bixbyite indium oxide (space group Ia-3), indium-site zinc, on the In site with 6 O neighbours at a mean 2.19 Å, net spin 1 μB at charge 0 and 0 μB at charge -1, in a metastable form at charge 0 / HISS (remark: the same atoms are lower as another defect; such values missed their lab check) / luminescence band width at 0 K for capture of an electron by the defect with charge 0: 0.54 eV
Si-H bond scission in SiH2(SiH3)-H by OH⁻ and N(CH3)4⁺ in aqueous solution (model of silicon), 3 further explicit waters, etchant at 1 mol/L, its parts already together, associative path / LC-ωPBE-D3(BJ)/SMD//B3LYP-D4 (remark: this method missed its lab check; the change with temperature is unreliable) / base-10 logarithm of the per-bond Eyring rate in s⁻¹ at 80 °C and a pre-associated etchant concentration of 1 mol L⁻¹: 1.8
A-type lanthanum oxide, lanthanum-site germanium next to the lanthanum vacancy, charge -1, spin 1/2, about C1 symmetry, nucleus: La with 7 O at 2.35 to 2.69 Å, 2.69 Å from the atom with the most spin / HSE06 (remark: this charge is never the stable one; the isotropic part lacks core polarization) / smallest-magnitude principal value of the HFC tensor A(¹³⁹La): -11.0 MHz / ¹³⁹La A-tensor principal component (intermediate in magnitude): -11.8 MHz / largest-magnitude principal value of the HFC tensor A(¹³⁹La): -15.7 MHz
the reaction MoCl4* + SiI3* → MoCl3* + SiClI3* on Si-terminated Mo5Si3(110) / rev-vdW-DF2 (remark: this method missed its lab check; a bond is so stretched that an adsorbate may be little more than its pieces; close to its periodic image, so may depend on the cell's size; the barrier may be far too high, as the path may not begin at the reactant's lowest pose; the path may not begin at the reactant's pose; only an estimate, as no saddle converged; further bonds break past the saddle) / E_TS − E_IS, with the reactants adsorbed separately as the initial state: 2.34 eV